Calculated properties

- 3C-SiC (F4̄3m, no. 216), Cu dopant on a C site (Cu_C), charge +2, 1 unpaired electron: r²SCAN + T-matrix (remark: not checked against measurements; the defect's scattering is probably a little low; a charged defect's resonance can depend on the cell's size; leaves out scattering by the defect's spin or reorientation; rough, as its electronic state depends on the k-points) lowest resonant phonon-scattering frequency (sharp or broad, from the scattering phase shifts) 2.7 THz